Computed values

| crystal | space group | system | method | remark | result |
|---|---|---|---|---|---|
| m-HfO2 | - | Sc_Hf–V_O, on the O site with 4 Hf neighbours at a mean 2.20 Å, net spin 0 μB at charge -1 and 1 μB at charge -2 | HISS | the pair isn't bound at some charges; the host also self-traps holes; such values missed their lab check | vertical optical emission energy, defect to valence band, charge -2 before capture 5.51 eV |
| ordered Hf0.5Zr0.5O2 | Pc | Mg_Hf–H_i, net spin 1 μB at charge 0 and 0 μB at charge -1, in a metastable form at charge 0 | HISS | one charge is never the lowest (negative U); such values missed their lab check | vertical emission energy for radiative electron capture at charge state 0 3.43 eV |
| diamond cubic Si | - | Zn_Si–Zn_Si, net spin 1 μB at charge -1 and 0 μB at charge -2 | HISS | such values missed their lab check | vertical emission energy for radiative electron capture at charge state -1 0.69 eV; E_abs for electron photoemission to the conduction band from q = -2 (vertical) 0.82 eV; vertical optical emission energy, defect to valence band, charge -2 before capture 0.60 eV; vertical optical ionization energy, hole to the valence band, initial charge state -1 0.73 eV |
| hexagonal GaN | - | Ca_Ga–P_N, net spin 0 μB at charge +3 and 1 μB at charge +2, in a metastable form at charge +2 | HISS | it has rearranged away from the named sites; one charge is never the lowest (negative U); the same atoms are lower as another defect; a lower electronic state was found; such values missed their lab check | vertical emission energy for radiative electron capture at charge state +3 0.61 eV; vertical optical ionization energy, hole to the valence band, initial charge state +3 3.44 eV |